HSE06 run on Mg₃Cr₂F₁₂ [P2₁2₁2] finished: computed minimum vertical gap between the valence and conduction bands = 5.09 eV
r2SCAN run on YFe4P12 [Im-3] finished: density ρ = 4.87 g/cm3, decomposition energy ΔEd (compound minus competing phases) = 31 meV/atom, cohesive energy = 4.27 eV atom⁻¹, electronic DOS g(EF) = 0.37 per eV per atom